First-principles data

## InZr4N2 (Cmcm, No. 63)
r²SCAN results
interband ε2 (0.5 eV): 52
interband ε2 (0.75 eV): 36
interband ε2 (1 eV): 33
interband ε2 (1.25 eV): 27
interband ε2 (1.5 eV): 23
interband ε2 (2 eV): 17

## CuPtHf (I4mm, No. 107)
r²SCAN results
interband ε2 (0.5 eV): 0.20
interband ε2 (0.75 eV): 2.7
interband ε2 (1 eV): 5.5
interband ε2 (1.25 eV): 12
interband ε2 (1.5 eV): 18
interband ε2 (2 eV): 13

## AlZnSrBa (R3m, No. 160)
r2SCAN+rVV10 results
interband ε2 (3 eV): 3.7
interband ε2 (5 eV): 3.3

## Au4YCa3 (Im-3m, No. 229)
r²SCAN results
interband ε2 (3 eV): 6.6
interband ε2 (5 eV): 6.0

## AlBaF6 (R-3m, No. 166)
r²SCAN results
interband ε2 (3 eV): 0.42
interband ε2 (5 eV): 0.00

## RhZrSc (Cmcm, No. 63)
r²SCAN results
interband ε2 (3 eV): 12
interband ε2 (5 eV): 9.8

## Zn15Ag2Zr2 (R-3m, No. 166)
r²SCAN results
interband ε2 (0.5 eV): 81
interband ε2 (0.75 eV): 59
interband ε2 (1 eV): 37
interband ε2 (1.25 eV): 30
interband ε2 (1.5 eV): 25
interband ε2 (2 eV): 18

## Au3Ag3Mg10 (P-62m, No. 189)
r²SCAN results
interband ε2 (0.5 eV): 171
interband ε2 (0.75 eV): 94
interband ε2 (1 eV): 67
interband ε2 (1.25 eV): 34
interband ε2 (1.5 eV): 21
interband ε2 (2 eV): 12